Computed values

BEEF-vdW on rev-vdW-DF2 geometries predicts that an ordered monolayer of the phosphonic acid C4H11O3P (R-PO(OH)2 → RPO3H* + H*, R = butyl, H* on a surface anion) on pristine (10-10) face of GaN (remark: not checked against measurements; a small difference, which magnifies errors; at one density or more, protons moved, so the layer isn't quite the equation's product) has an incremental reaction energy per added molecule (2.43 → 3.04 nm⁻², negative if exothermic) of -5.4 eV and an incremental reaction energy per added molecule (3.04 → 4.06 nm⁻², negative if exothermic) of -1.6 eV. BEEF-vdW on rev-vdW-DF2 geometries predicts that an ordered monolayer of the alcohol C10H5F17O (R-OH → RO* + ½ H2, R = 1H,1H,2H,2H-perfluorodecyl) on pristine Ru(0001) (remark: not checked against measurements; a small difference, which magnifies errors) has an incremental reaction energy per added molecule (2.27 → 2.65 nm⁻², negative if exothermic) of -2.7 eV and an incremental reaction energy per added molecule (2.65 → 3.17 nm⁻², negative if exothermic) of -0.7 eV. rev-vdW-DF2 predicts that an ordered monolayer of the aminosilane C8H21NSi (O-H* + R-SiMe2(NMe2) → O-SiMe2R* + HNMe2, R = butyl) on hydroxylated rutile SnO2(110), with 4.7 terminal OH and 4.7 bridging OH per nm² (remark: not checked against measurements; sensitive to the slab's thickness; a small difference, which magnifies errors) has an incremental reaction energy per added molecule (2.33 → 3.11 nm⁻², negative if exothermic) of 0.6 eV.